Simulation summary

- GaIn₂P₃ (Imm2), uniaxial strain ∥ [010]: +1.6%, transverse dimensions constant: PET-OMAD-S (machine-learned potential) (remark: without LO-TO splitting) highest Γ-point phonon frequency 344 cm-1
- Al₂GaP₃ (P3m1): PBE (remark: without LO-TO splitting) highest Γ-point phonon frequency 433 cm-1
- SnGe (F-43m): PBEsol (remark: without LO-TO splitting) highest Γ-point phonon frequency 228 cm-1
- AsTe (Fm3̄m), biaxially strained by -0.5% in the (001) plane: rev-vdW-DF2 (remark: without LO-TO splitting) highest Γ-point phonon frequency 138 cm-1